DFT results

[DFT (PBEsol)] Ni in Fm3̄m, #225, Au solute atom at the (111) surface, Au adatom at an hcp hollow site on the terrace, unreconstructed vicinal (557) surface, A-type steps, terrace width 12.0 Å, one Au per 7.3 Å of step length: local magnetic moment on Au = 0.1 Bohr magnetons